hydroxylated monoclinic HfO2(-111), with 2.3 terminal OH and 2.3 bridging OH per nm², surface Hf atom (bonded to 7 O; 1.8 Å below the adsorbate-free surface's top heavy atom) beside intact adsorbed Hf(OMe)4, coverage 0.76 per nm² by r2SCAN ΔSCF on r2SCAN+rVV10 geometries (remark: its lab check passed, but had no case like this; a bond of the surface opens; less sure for a transition metal in a compound) -> ΔE_B(Hf 4f7/2) relative to the substrate line 0.02 eV, ΔBE_initial(Hf 4f7/2) vs. substrate peak -0.06 eV, Hf 4f7/2 final-state shift vs. the substrate line 0.08 eV